Calculated properties

Within PBEsol ΔSCF on r2SCAN+rVV10 geometries, a surface O atom (bonded to 2 Hf, and to C of the adsorbate; 0.7 Å below the adsorbate-free surface's top heavy atom) beside intact adsorbed Co(CO)3(NO) on hydroxylated monoclinic HfO2(-111), with 2.3 terminal OH and 2.3 bridging OH per nm² (coverage 0.76 per nm²) (remark: its lab check passed, but had no case like this; a bond of the surface opens) is found to have a binding energy E_b of the oxygen 1s level with respect to the vacuum level of the surface without adsorbates (calibrated to one measured line) of 536.84 eV and a ΔE_B(O 1s) relative to the substrate line of 1.49 eV.